r²SCAN+rVV10 gives monoclinic ZrO2, space group P21/c, doped with neodymium (6.25% of cation sites) and containing 1.56% compensating oxygen vacancies (clamped to the polar phase's (111) plane at 0% biaxial strain, in its own lowest orientation, one quasi-random Zr30Nd2O63 cell) a ⟨Z*⟩ of Nd of 4.18 e, a ⟨Z*⟩ of Zr of 5.30 e and a ⟨Z*⟩ of O of -2.66 e.
r²SCAN+rVV10 gives P42/nmc tetragonal HfO2, Nd on 6.25% of cation sites, compensating O vacancies on 1.56% of O sites (clamped to the polar phase's (111) plane at -2% biaxial strain, in its own lowest orientation, one quasi-random Hf30Nd2O63 cell) (remark: the tetragonal cell is distorted, and is tetragonal only on average) a ⟨Z*⟩ of Nd of 4.12 e, a ⟨Z*⟩ of Hf of 5.22 e and a ⟨Z*⟩ of O of -2.62 e.
r²SCAN+rVV10 predicts that Nd-substituted polar orthorhombic ZrO2 with Nd on 12.5% of cation sites and 3.12% of the O sites vacant to compensate it (stress-free, one quasi-random Zr28Nd4O62 cell) (remark: the polar phase is strongly distorted) has a ⟨Z*⟩ of Nd of 4.14 e, a ⟨Z*⟩ of Zr of 5.34 e and a ⟨Z*⟩ of O of -2.68 e.
r²SCAN+rVV10 gives Nd-substituted polar orthorhombic Hf0.5Zr0.5O2 with Nd on 18.8% of cation sites and 4.69% of the O sites vacant to compensate it (stress-free, one quasi-random Hf13Zr13Nd6O61 cell) (remark: the polar phase is strongly distorted) a ⟨Z*⟩ of Nd of 4.12 e, a ⟨Z*⟩ of Hf of 5.20 e, a ⟨Z*⟩ of Zr of 5.29 e and a ⟨Z*⟩ of O of -2.64 e.